Relaxed structures from a DFT study of the reaction Se-Se + HBr → Se-Br + H-Se of one molecule with one Se-Se bond in amorphous GeSe2

They can include metastable forms, forms that only their symmetry keeps from distorting, and reference structures, such as a clean host or a free molecule. Many lattices were held, and may come from another functional. Learned potentials proposed many of the starting structures, and made any amorphous part.

A cell of the film with the gas or its products, at a minimum along the reaction's path (1 Br, 34 Ge, 1 H and 68 Se atoms), relaxed in r2SCAN+rVV10:
104
Lattice="14.7423 -0.069 0.022 -0.0664 14.4732 -0.4924 0.0221 -0.4959 14.7514" pbc="T T T"
Br 10.93 9.838 -0.265
H 9.887 10.869 -0.315
Se 14.598 9.921 -0.207
Se 4.845 13.616 0.019
Se 5.567 2.928 0.172
Se 2.672 5.67 0.248
Se 6.362 6.308 0.576
Se 10.578 1.823 0.659
Se 3.7 9.798 0.683
Ge 6.906 12.842 0.85
Se 2.275 1.802 1.093
Se 10.181 5.892 1.105
Ge 1.511 10.42 1.41
Ge 4.564 1.261 1.549
Ge 4.343 6.226 1.847
Ge 10.352 3.733 2.072
Se 6.413 10.891 2.133
Ge 8.041 5.742 2.155
Se 1.932 12.641 2.198
Se 8.345 13.949 2.378
Ge 3.523 8.417 2.608
Se 13.027 11.518 2.659
Se 8.165 3.555 3.043
Se 1.192 8.694 3.026
Se 9.909 10.373 3.306
Se 13.912 0.78 3.407
Se 12.302 3.768 3.434
Ge 14.644 13.071 3.351
Ge 8.088 11.838 3.493
Se 4.697 4.858 3.726
Se 7.947 7.514 3.678
Se 5.164 1.377 3.784
Se 11.894 7.69 4.338
Ge 11.457 11.746 4.417
Ge 2.963 0.543 4.541
Se 4.756 8.934 4.587
Se 10.707 14.002 4.754
Ge 11.897 5.439 5.07
Ge 4.849 6.654 5.3
Ge 14.642 1.106 5.675
Se 1.829 2.492 5.726
Se 7.394 11.915 5.743
Se 0.188 13.323 5.673
Ge 8.486 6.739 5.834
Se 3.834 13.683 5.891
Se 9.929 4.875 6.263
Se 13.949 5.423 6.259
Ge 8.847 13.702 6.258
Se 7.577 1.202 6.394
Ge 11.335 8.706 6.442
Se 2.921 6.156 6.548
Se 12.204 10.915 6.521
Se 9.023 8.813 6.825
Se 6.482 6.064 6.913
Se 12.911 1.74 7.18
Ge 5.508 0.455 7.517
Ge 13.705 3.817 7.955
Se 12.437 8.002 8.436
Se 9.819 13.406 8.423
Se 4.401 2.429 8.46
Ge 3.283 7.406 8.521
Se 1.138 8.356 8.557
Se 1.22 3.737 8.711
Se 5.064 8.999 8.665
Se 6.058 13.418 8.707
Se 2.623 11.893 9.248
Se 8.286 2.41 9.272
Se 8.949 6.123 9.312
Ge 11.299 6.276 9.613
Se 12.181 4.099 9.735
Ge 8.078 0.115 9.884
Se 3.764 5.925 10.318
Ge 4.03 10.325 10.366
Se 8.876 9.946 10.625
Ge 1.609 5.04 10.694
Se 0.208 -0.033 10.77
Ge 4.333 2.237 10.826
Ge 0.906 8.599 10.891
Ge 2.156 13.416 11.016
Ge 9.063 7.637 11.138
Se 13.975 10.22 11.054
Ge 7.933 2.628 11.588
Se 5.564 11.674 11.577
Se 11.635 0.935 11.74
Se 0.088 6.513 11.803
Se 11.287 7.134 11.837
Se 5.848 3.756 11.867
Se 2.277 2.996 12.027
Se 2.91 9.071 12.04
Se 4.196 0.232 12.09
Se 7.067 6.973 12.194
Se 7.971 0.351 12.255
Ge 7.392 10.423 12.403
Ge 13.663 0.263 12.781
Se 9.357 4.042 12.814
Ge 14.653 11.272 13.061
Se 1.965 12.521 13.19
Ge 11.067 2.522 13.412
Se 12.983 12.853 13.637
Se 13.053 3.824 13.655
Se 8.486 12.016 13.798
Se 7.012 8.611 13.874
Se 14.281 1.976 14.397
Ge 3.32 2.956 14.451

A cell of the film after the reaction (1 Br, 34 Ge, 1 H and 68 Se atoms), relaxed in r2SCAN+rVV10:
104
Lattice="14.7423 -0.069 0.022 -0.0664 14.4732 -0.4924 0.0221 -0.4959 14.7514" pbc="T T T"
Se 14.596 9.918 -0.302
Se 4.846 13.606 -0.064
Br 11.134 8.939 0.041
Se 5.627 2.925 0.159
Se 2.758 5.69 0.176
Se 6.457 6.398 0.552
Se 3.696 9.799 0.653
Se 10.631 1.715 0.756
Ge 6.83 12.695 0.811
Se 2.319 1.823 1.041
Se 10.275 5.729 1.224
Ge 1.478 10.397 1.363
Ge 4.598 1.238 1.505
Ge 4.42 6.223 1.788
Ge 10.313 3.58 2.209
Ge 8.077 5.681 2.16
Se 6.298 10.849 2.228
Se 1.921 12.607 2.18
Se 8.31 13.865 2.257
Ge 3.539 8.386 2.565
Se 13.022 11.505 2.635
Se 1.193 8.63 2.94
Se 8.076 3.495 3.069
Se 9.865 10.352 3.246
Se 13.947 0.774 3.425
Ge 14.641 13.05 3.352
Ge 8.042 11.819 3.475
Se 5.171 1.331 3.746
Se 12.169 3.596 3.692
Se 4.694 4.838 3.67
Se 7.913 7.429 3.706
Se 11.74 7.596 4.338
Ge 11.406 11.734 4.352
Ge 2.967 0.513 4.511
Se 4.726 8.901 4.576
Se 10.716 14.013 4.672
Ge 11.783 5.389 5.197
Ge 4.798 6.613 5.269
Ge 14.68 1.081 5.702
Se 1.863 2.463 5.722
Se 7.433 11.961 5.746
Se 0.203 13.284 5.673
Ge 8.393 6.679 5.889
Se 3.883 13.71 5.878
Ge 8.879 13.763 6.206
Se 13.867 5.436 6.326
Se 7.625 1.279 6.365
Ge 11.191 8.694 6.402
Se 9.848 4.89 6.485
Se 2.83 6.167 6.472
Se 12.089 10.896 6.469
Se 6.377 5.996 6.929
Se 8.886 8.757 6.873
Se 12.975 1.696 7.251
Ge 5.549 0.529 7.466
Ge 13.676 3.82 8.015
Se 4.45 2.499 8.427
Ge 3.245 7.418 8.436
Se 12.287 8.066 8.422
Se 9.867 13.476 8.37
Se 1.066 8.295 8.531
Se 4.994 9.062 8.508
Se 1.209 3.768 8.745
Se 6.099 13.499 8.655
Se 2.6 11.989 9.159
Se 8.339 2.469 9.303
Se 12.029 4.077 9.688
Ge 11.285 6.324 9.689
Ge 8.129 0.163 9.858
Se 8.924 6.321 10.005
Se 3.864 5.953 10.207
Ge 4.014 10.404 10.222
Ge 1.725 5.078 10.685
Se 9.119 10.019 10.653
Se 0.206 0.023 10.767
Ge 4.394 2.282 10.792
Ge 0.917 8.629 10.859
Se 14.036 10.299 10.978
Ge 2.165 13.473 10.975
Se 5.618 11.731 11.382
Ge 7.983 2.64 11.626
Ge 9.664 7.913 11.675
Se 11.629 0.958 11.81
Se 11.899 7.225 11.812
Se 5.899 3.787 11.875
Se 0.277 6.523 11.891
Se 2.958 9.129 11.923
Se 4.221 0.268 12.049
Se 2.342 3.026 11.995
Se 8.008 0.338 12.235
Ge 7.337 10.349 12.162
Se 6.422 8.133 12.56
Ge 13.684 0.303 12.797
Se 9.356 4.008 12.969
Ge 14.688 11.31 13.012
Se 2.013 12.532 13.136
Ge 11.073 2.49 13.541
Se 13.035 12.874 13.645
Se 13.033 3.836 13.728
H 5.797 8.553 13.833
Se 8.92 7.95 13.934
Se 8.399 11.598 13.853
Se 14.33 2.009 14.407
Ge 3.39 2.968 14.415

A cell of the film after the gas was taken out (34 Ge and 68 Se atoms), relaxed in r2SCAN+rVV10:
102
Lattice="14.7423 -0.069 0.022 -0.0664 14.4732 -0.4924 0.0221 -0.4959 14.7514" pbc="T T T"
Se 14.536 9.928 -0.213
Se 4.87 13.618 -0.011
Se 5.563 2.942 0.174
Se 2.659 5.671 0.244
Se 6.356 6.312 0.579
Se 10.577 1.812 0.665
Se 3.653 9.813 0.67
Ge 6.952 12.833 0.779
Se 2.277 1.791 1.069
Se 10.154 5.868 1.097
Ge 1.459 10.413 1.415
Ge 4.568 1.25 1.531
Ge 4.33 6.236 1.839
Ge 10.341 3.719 2.079
Se 6.427 10.882 2.063
Ge 8.021 5.722 2.165
Se 1.918 12.631 2.216
Se 8.336 13.949 2.352
Ge 3.505 8.428 2.595
Se 13.04 11.527 2.672
Se 8.154 3.533 3.047
Se 1.171 8.678 3.027
Se 9.92 10.364 3.235
Se 13.897 0.796 3.431
Se 12.294 3.775 3.44
Ge 8.088 11.826 3.434
Ge 14.642 13.092 3.375
Se 4.678 4.868 3.72
Se 7.953 7.498 3.684
Se 5.146 1.376 3.774
Se 11.891 7.683 4.373
Ge 11.441 11.731 4.398
Ge 2.952 0.533 4.538
Se 4.751 8.947 4.566
Se 10.695 13.985 4.749
Ge 11.878 5.429 5.091
Ge 4.827 6.669 5.289
Ge 14.626 1.123 5.702
Se 1.83 2.486 5.733
Se 7.398 11.87 5.689
Se 0.16 13.338 5.699
Ge 8.466 6.714 5.842
Se 3.827 13.649 5.87
Ge 8.827 13.667 6.237
Se 9.907 4.848 6.268
Se 13.919 5.434 6.296
Se 7.552 1.164 6.387
Se 2.896 6.184 6.536
Ge 11.312 8.699 6.467
Se 12.164 10.913 6.518
Se 8.998 8.798 6.821
Se 6.451 6.059 6.908
Se 12.893 1.755 7.215
Ge 5.489 0.414 7.518
Ge 13.679 3.835 7.998
Se 9.793 13.364 8.404
Se 4.361 2.382 8.45
Ge 3.269 7.42 8.516
Se 12.409 8.033 8.488
Se 1.122 8.367 8.556
Se 1.203 3.744 8.725
Se 5.061 8.999 8.665
Se 6.039 13.382 8.712
Se 8.269 2.377 9.257
Se 8.938 6.089 9.286
Se 2.642 11.888 9.266
Ge 11.272 6.312 9.671
Se 12.189 4.144 9.81
Ge 8.062 0.083 9.874
Se 3.755 5.923 10.301
Ge 4.047 10.317 10.386
Se 8.809 9.919 10.533
Ge 1.602 5.049 10.698
Se 0.229 -0.041 10.796
Ge 4.326 2.226 10.819
Ge 0.896 8.608 10.892
Ge 2.178 13.406 11.038
Ge 8.949 7.618 11.088
Se 13.98 10.247 11.052
Ge 7.924 2.596 11.574
Se 5.57 11.645 11.63
Se 11.65 0.933 11.747
Se 5.848 3.744 11.846
Se 0.076 6.523 11.802
Se 11.147 7.162 11.91
Se 2.275 2.998 12.024
Se 2.904 9.056 12.04
Se 4.206 0.235 12.104
Se 7.978 0.321 12.246
Se 6.958 7.005 12.171
Ge 7.458 10.435 12.407
Ge 13.681 0.285 12.798
Se 9.344 4.02 12.794
Ge 14.665 11.286 13.067
Se 1.999 12.486 13.205
Ge 11.056 2.514 13.417
Se 13.025 3.841 13.668
Se 13.03 12.886 13.681
Se 8.58 11.98 13.798
Se 7.13 8.61 13.879
Se 14.283 2.012 14.406
Ge 3.316 2.962 14.447
